DFT results

W substituting for Al at the Σ3 (112)[1-10] symmetric tilt grain boundary in L12 Al3Sc (0.61 solute atoms per nm²) was studied in r²SCAN (remark: not checked against measurements), where its lowest segregation energy relative to the same kind of site in bulk Al3Sc (negative if bound) equals -0.69 eV.